When NaTlS2 in I-42d is calculated with r2SCAN, the volume is 27.9 Å³ per atom.

We ran PBE on MgBe4BN2 in R-3m and found that its volume is 7.8 Å³ per atom.